First-principles data

At the DD-r2SCAN level, chromium substituting for boron in BN (boron nitride) (F-43m, #216) (total spin moment of 4 μB in the -1 charge state and 5 μB in the -2 charge state) (remark: such values missed their lab check) shows a vertical emission energy if radiative (electron capture at charge -1) of 0.06 eV, a vertical photoionization energy (electron release from charge -2) of 0.95 eV, a vertical emission energy if radiative (hole capture at charge -2) of 5.73 eV and a vertical photoionization energy (hole release from charge -1) of 6.62 eV.
At the HSE level, lead substituting for zirconium in monoclinic zirconium dioxide (total spin moment of 0 μB in the 0 charge state and 1 μB in the -1 charge state) (remark: one charge is never the lowest (negative U); the host also self-traps holes; such energies were too low in their lab check) shows a vertical emission energy if radiative (hole capture at charge -1) of 2.10 eV and a vertical photoionization energy (hole release from charge 0) of 4.37 eV.
At the r²SCAN level, C on O's site in alpha-Al2O3 (R-3c) (net spin 0 μB at charge +4 and 1 μB at charge +3) (remark: it has rearranged away from the named sites; the same atoms are lower as another defect; an unsure charge correction; such energies were too low in their lab check) shows a vertical emission energy if radiative (electron capture at charge +4) of 4.75 eV and a vertical photoionization energy (hole release from charge +4) of 2.41 eV.
At the HSE level, hafnium substituting for germanium in alpha-quartz germania (total spin moment of 1 μB in the +1 charge state and 0 μB in the 0 charge state) (remark: such energies were too low in their lab check) shows a vertical emission energy if radiative (electron capture at charge +1) of 4.03 eV and a vertical photoionization energy (hole release from charge +1) of 1.56 eV.
According to DD-r2SCAN, a missing scandium atom in C-type scandia (scandium site having 6 oxygen neighbours, mean distance 2.12 Å, excess of spin-up over spin-down worth 0 μB at charge -1 and 1 μB at charge -2, charge -2 relaxed to a metastable form) (remark: one charge is never the lowest (negative U); a lower electronic state was found; such values missed their lab check) has a vertical emission energy if radiative (electron capture at charge -1) of 0.11 eV and a vertical photoionization energy (hole release from charge -1) of 6.60 eV.
According to HSE, a substitutional gallium dopant next to a substitutional tin dopant in silicon-I (total spin moment of 1 μB in the 0 charge state and 0 μB in the -1 charge state) (remark: the pair isn't bound at some charges; such energies were too low in their lab check) has a vertical emission energy if radiative (electron capture at charge 0) of 0.78 eV and a vertical photoionization energy (hole release from charge 0) of 0.36 eV.
At the r²SCAN level, cadmium substituting for gallium next to magnesium substituting for gallium in hexagonal gallium(III) nitride (total spin moment of 2 μB in the 0 charge state and 1 μB in the -1 charge state) (remark: such energies were too low in their lab check) shows a vertical emission energy if radiative (electron capture at charge 0) of 1.99 eV, a vertical photoionization energy (electron release from charge -1) of 2.33 eV and a vertical photoionization energy (hole release from charge 0) of 0.38 eV.
At the DD-r2SCAN level, antisite silicon on the carbon sublattice in 3C-silicon carbide (total spin moment of 1 μB in the +1 charge state and 0 μB in the 0 charge state) (remark: such values missed their lab check) shows a vertical emission energy if radiative (electron capture at charge +1) of 1.75 eV, a vertical photoionization energy (electron release from charge 0) of 2.44 eV, a vertical emission energy if radiative (hole capture at charge 0) of 0.16 eV and a vertical photoionization energy (hole release from charge +1) of 0.85 eV.
At the HSE level, nitrogen in an interstitial position in bixbyite indium(III) oxide (total spin moment of 2 μB in the +1 charge state and 1 μB in the 0 charge state) (remark: the host also self-traps holes; such energies were too low in their lab check) shows a vertical emission energy if radiative (hole capture at charge 0) of 1.07 eV.
At the DD-r2SCAN level, aluminum substituting for hafnium in HfZrO<sub>4</sub> (HZO) (Pc, #7) (total spin moment of 2 μB in the +1 charge state and 1 μB in the 0 charge state) (remark: the same atoms are lower as another defect; such values missed their lab check) shows a vertical emission energy if radiative (electron capture at charge +1) of 3.83 eV.
According to r²SCAN, Cr on Si's site in Si2N2O (Cmc21) (net spin 2 μB at charge 0 and 3 μB at charge -1) (remark: such energies were too low in their lab check) has a vertical emission energy if radiative (electron capture at charge 0) of 1.57 eV, a vertical photoionization energy (electron release from charge -1) of 3.70 eV, a vertical emission energy if radiative (hole capture at charge -1) of 1.93 eV and a vertical photoionization energy (hole release from charge 0) of 4.06 eV.
At the DD-r2SCAN level, germanium substituting for silicon next to sodium in an interstitial position in quartz (silicon dioxide) (P3<sub>2</sub>21, #154) (total magnetic moment 1 μB for q = 0 and 0 μB for q = -1, metastable configuration at q = 0) (remark: it has rearranged away from the named sites; one charge is never the lowest (negative U); such values missed their lab check) shows a vertical emission energy if radiative (electron capture at charge 0) of 3.21 eV, a vertical photoionization energy (electron release from charge -1) of 6.17 eV, a vertical emission energy if radiative (hole capture at charge -1) of 4.41 eV and a vertical photoionization energy (hole release from charge 0) of 7.37 eV.